When cubic Ac2CoMnO6 in Fm-3m is calculated with r2SCAN+U, the quadrupole coupling size (O) is 4.37 MHz and the highest NQR line (O) is 1.31 MHz.